First-principles data

At the LAK level, H on O's site in a stack of amorphous SiO2 between Mo(110) electrodes with 1.8 more O per nm² (N = 8.9×10¹³ cm⁻², 1.1 Å from the electrode's outermost plane at interface 1, site with 2 Mo and 1 Si bonds) (remark: one site in one model; the defect moves or rebonds away from this site) shows a Bader electron transfer from the defect to the electrode of -0.12 and a qB(H), the net Bader charge of -0.52 e.